{"formula": "amorphous InGaZnO4", "case": "Zn atom (bonded to 5 O; 2.66 Å from the defect) at interstitial H (charge -1; as a hydroxyl; nearest metals Ga at 2.3 Å, Ga at 2.4 Å, Zn at 2.4 Å, In at 2.6 Å and Zn at 2.7 Å)", "xc": "r2SCAN", "remark": "not checked against measurements; a learned potential made the glass; it may ionize in a larger cell; metals trap two of the electrons, and in HSE06 such forms are almost never as stable as charge +1; includes a lasting rearrangement of the glass; without the cell's charged background, about 0.2 eV higher per unit of positive charge; with the core hole its sign may differ", "initial-state Zn 1s binding-energy shift (relative to its element's mean in the defect-free film) [eV]": -0.47, "initial-state Zn 1s binding-energy shift (relative to the same atom without the defect) [eV]": 0.02}
{"formula": "amorphous Ga-Zn oxide (Ga:Zn = 1:1)", "case": "O atom (bonded to 2 Ga and 1 Zn; 3.92 Å from the defect) at interstitial H (charge -1; as a hydroxyl; nearest metals Zn at 2.3 Å, Ga at 2.3 Å, Ga at 2.5 Å, Ga at 3.2 Å and Zn at 3.3 Å)", "xc": "r2SCAN", "remark": "not checked against measurements; a learned potential made the glass; it may ionize in a larger cell; metals trap two of the electrons, and in HSE06 such forms are almost never as stable as charge +1; includes a lasting rearrangement of the glass; without the cell's charged background, about 0.2 eV higher per unit of positive charge; with the core hole its sign may differ", "initial-state O 1s binding-energy shift (relative to its element's mean in the defect-free film) [eV]": -0.24, "initial-state O 1s binding-energy shift (relative to the same atom without the defect) [eV]": 0.04}
{"formula": "Si3Ge (P-4m2) with a substitutional Al concentration of 7.5×10²⁰/cm³ (2.08% of Si lattice sites)", "case": "ordered alloy, periodic array of neutral dopants, site beside 2 Si and 2 Ge, at the undoped r2SCAN lattice, site symmetry mm2", "xc": "r2SCAN", "remark": "the same calculation in HSE06 missed its lab check; another form is close in energy, and other methods may prefer it", "change from spin-orbit coupling in the optical effective mass (undoped host with as many holes in rigid bands) [%]": 5}
{"formula": "the reaction CHNH* → CH* + NH* on Si-terminated NbSi2(10-12)", "xc": "r2SCAN+rVV10//rev-vdW-DF2", "remark": "not checked against measurements; the surface itself rearranges", "reaction energy (each species adsorbed separately) [eV]": -1.31}
{"formula": "gas-phase dissociative ionization e⁻ + GeCl2(py) → GeCl(py) + Cl⁺ + 2 e⁻", "case": "py: pyridine", "xc": "B2GP-PLYP-D3(BJ)//ωB97X-D3(BJ)", "remark": "not checked against measurements", "thermochemical threshold energy at 0 K [eV]": 16.94}
{"formula": "amorphous Si2N2O with one added Al atom", "case": "Fermi level at mid-gap", "xc": "HSE06 on r2SCAN geometries", "remark": "not checked against measurements; a learned potential made the glass; the guest binds to a flaw of the glass in some cells", "most stable charge state [e]": 1}
{"formula": "aqueous oxidation of the Si-Si bond of Si(OSiH3)(SiH3)2-SiH3 (a cluster model of silicon under its native oxide) by peracetic acid", "case": "3 further explicit waters, etchant at 1 mol/L, multistep oxidation", "xc": "LC-ωPBE-D3(BJ)/SMD//B3LYP-D4", "remark": "this method missed its lab check; in ωB97M-V/SMD it lies below a neighboring minimum, so is no barrier from that side", "Gibbs energy of the first transition state relative to the separated reactants (Si-O forms and 2 H transfers, 25 °C) [kJ/mol]": 71.8}
{"formula": "La/Ta-codoped ZrO2 in the antipolar Pbca phase, 3.12 cation% La and 3.12 cation% Ta", "case": "stress-free, one quasi-random Zr30LaTaO64 cell", "xc": "r2SCAN+rVV10", "effective coordination number of La": 6.9, "mean bond length of La [Å]": 2.375, "effective coordination number of Zr": 6.8, "mean bond length of Zr [Å]": 2.150, "effective coordination number of Ta": 6.7, "mean bond length of Ta [Å]": 2.051}
{"formula": "amorphous In-Ga-Zn oxide (In:Ga:Zn = 4:2:3)", "case": "Ga atom (bonded to 4 O; 2.77 Å from the defect) at interstitial H (charge -1; as H on metal; nearest metals In at 1.8 Å, Zn at 1.8 Å, Ga at 2.8 Å, In at 2.9 Å and Zn at 3.0 Å)", "xc": "r2SCAN", "remark": "such values missed their lab check; a learned potential made the glass; usually not the lowest form at this charge", "quadrupole coupling C_Q of ⁷¹Ga [MHz]": -23.4, "field-gradient asymmetry η": 0.60}
{"formula": "Si(111) whose top-layer Si atoms each carry one H", "case": "etch step H2O2(g) → H2O (near the surface, with no covalent bond to it) + O (on its neighbour Si and the site's own Si), with the surface's Si-Si (the named bond) parted (the first reaction of H2O2 near the Si-Si back bond of (*Si)3SiH), 1.15 nm² cell", "xc": "r2SCAN+rVV10", "remark": "a structure isn't fully relaxed", "zero-point correction to the activation barrier (from the adsorbed state) [eV]": -0.05, "zero-point correction to the transition-state energy (relative to the separated reactants) [eV]": -0.02}
{"formula": "H2O2* + Cl* → OOH* + HCl* step on the (111) surface of Rh", "xc": "rev-vdW-DF2", "remark": "this method missed its lab check; only an estimate, as no saddle converged; the top lies below the separated reactants or products", "activation barrier from the separately adsorbed reactants [eV]": 1.20}
{"formula": "the aqueous oxidation of the Si-Ge bond of SiHF2-GeH3 (a cluster model of SiGe) by HO2⁻", "case": "3 further explicit waters, etchant at 1 mol/L, multistep oxidation", "xc": "LC-ωPBE-D3(BJ)/SMD//B3LYP-D4", "remark": "this method missed its lab check; no saddle was found, so a constrained structure stands in for it; in ωB97M-V/SMD it lies below a neighboring minimum, so is no barrier from that side", "Gibbs energy of the first transition state relative to the separated reactants (Si-O forms, 25 °C) [kJ/mol]": 19.4}
{"formula": "vacancy-compensated Be-doped Hf0.5Zr0.5O2 (monoclinic, P21/c) with 3.12% Be on cation sites and 1.56% vacancies on O sites", "case": "clamped to the polar phase's (001) plane at 0% biaxial strain, in its own lowest orientation, one quasi-random Zr16Hf15BeO63 cell", "xc": "LDA", "remark": "not checked against measurements", "shortest edge of the pseudocubic cell [Å]": 4.995, "middle edge of the pseudocubic cell [Å]": 5.191, "longest edge of the pseudocubic cell [Å]": 5.224}
{"formula": "HfCl4 on the pristine TiO2-terminated (001) surface of tetragonal SrTiO3", "case": "coverage 0.83 per nm², intact", "xc": "r2SCAN+rVV10", "remark": "the real surface's reconstruction is left out", "shortest bond from adsorbate Hf to surface Sr [Å]": 3.17, "shortest bond from adsorbate Cl to surface Ti [Å]": 2.39, "shortest bond from adsorbate Hf to surface O [Å]": 2.11, "largest change in Hf-Cl bond length on adsorption [Å]": 0.411}
{"formula": "Mo", "sg": "Im-3m", "case": "O trapped at a vacancy, O next to 5 Mo, including the vacancy's formation, O taken from O2 gas", "xc": "PBEsol on rescaled r2SCAN geometries", "remark": "not checked against measurements", "solution energy (without zero-point energy) [eV]": 0.00, "solution energy (with zero-point energy from r2SCAN) [eV]": 0.03}
{"formula": "isolated neutral H–I diatomic system", "case": "lowest electronic state found, head-on collision, by centre-of-mass energy", "xc": "scalar-relativistic CCSD(T)", "remark": "not checked against measurements", "distance of closest approach (at 1 eV) [Å]": 1.153, "distance of closest approach (at 3 eV) [Å]": 1.093, "distance of closest approach (at 10 eV) [Å]": 0.962, "distance of closest approach (at 30 eV) [Å]": 0.780, "distance of closest approach (at 100 eV) [Å]": 0.544, "distance of closest approach (at 300 eV) [Å]": 0.3613}
{"formula": "amorphous In-Zn oxide (In:Zn = 1:2)", "case": "O atom (bonded to 2 In and 2 Zn; 2.83 Å from the defect) at interstitial H (charge +1; as a hydroxyl; nearest metals Zn at 2.5 Å, Zn at 2.6 Å, In at 2.6 Å, In at 2.6 Å and Zn at 2.8 Å)", "xc": "r2SCAN", "remark": "not checked against measurements; a learned potential made the glass; without the cell's charged background, about 0.2 eV higher per unit of positive charge; with the core hole its sign may differ", "initial-state O 1s binding-energy shift (relative to its element's mean in the defect-free film) [eV]": 0.25, "initial-state O 1s binding-energy shift (relative to the same atom without the defect) [eV]": 0.18}
{"formula": "NiAl", "sg": "Pm-3m", "case": "point defect Rh_Al", "xc": "r2SCAN", "remark": "not checked against measurements", "formation energy relative to that of Rh's most stable site (extreme Ni-rich limit, where a native defect costs no energy) [eV]": 0.64, "formation energy relative to that of Rh's most stable site (extreme Al-rich limit, where a native defect costs no energy) [eV]": 2.69, "formation energy relative to that of Rh's most stable site (chemical potentials midway between their two extremes) [eV]": 1.67}
{"formula": "InSb", "sg": "F-43m", "case": "coherent twin boundary with (111) as the twin plane, a rotation twin", "xc": "HSE06 on r2SCAN geometries", "remark": "the cell has little or no gap", "step in an electron's potential energy across the fault (going towards the cation face) [eV]": 0.001}
{"formula": "gaseous AlMe(nPr)⁻", "case": "anion of: methyl(propyl)aluminium", "xc": "ωB97M-V//ωB97X-D3(BJ)", "ground-state spin multiplicity": 1}
{"formula": "the reaction Al(C2H5)2(Cp)* → Al(C2H5)(Cp)* + C2H5* on Al-terminated RuAl(100)", "xc": "optB88-vdW//rev-vdW-DF2", "remark": "the same calculation in rev-vdW-DF2 missed its lab check", "activation barrier from the adsorbed reactant [eV]": 0.83, "energy of the transition state relative to the gas-phase reactant [eV]": -1.04}
{"formula": "gas-phase ion-pair formation e⁻ + SiCl4(NHMe2) → SiCl3(NHMe2)⁺ + Cl⁻ + e⁻", "xc": "B2GP-PLYP-D3(BJ)//ωB97X-D3(BJ)", "remark": "not checked against measurements", "thermochemical threshold energy at 0 K [eV]": 5.55}
{"formula": "gaseous IrI", "case": "name: iridium monoiodide", "xc": "ωB97M-V//ωB97X-D3(BJ)", "remark": "the ion may have a lower form", "change in the cation's energy on relaxing from the neutral's geometry [eV]": -0.05}
{"formula": "amorphous-phase Si2N2O", "case": "reaction Si-N + HF → Si-F + H-N of one molecule with one Si-N bond, at one 1.75 Å bond picked as typical, with the attacked Si bonded to 4 N, and the leaving N to 3 Si at angles of 109° and 121° to the bond", "xc": "transition-state theory on r2SCAN+rVV10", "remark": "not checked against measurements; a learned potential made the glass; the attacked bond doesn't fully break; no tunnelling or back reaction", "log10 of the prefactor in s⁻¹ (including the zero-point term, 25 °C)": 14.0, "log10 of the rate constant in s⁻¹ (once the molecule is beside the bond, 400 °C)": -1.4, "log10 of the rate per bond in s⁻¹ (in equilibrium with the gas at 1 bar, 400 °C)": -5.6, "log10 of the prefactor in s⁻¹ (including the zero-point term, 400 °C)": 13.1, "log10 of the rate constant in s⁻¹ (once the molecule is beside the bond, 900 °C)": 4.5, "log10 of the rate per bond in s⁻¹ (in equilibrium with the gas at 1 bar, 900 °C)": -0.9}